{"formula": "fcc Co(110)/AlGaN₂(100) [wurtzite (11-20)] stack, coincidence cell 2", "xc": "r²SCAN+rVV10 with HSE06 band edges", "remark": "this method failed a lab check: a barrier's change between two metals on one substrate", "E_c − E_F at the interface [eV]": 1.98, "E_F − E_v at the interface [eV]": 2.41}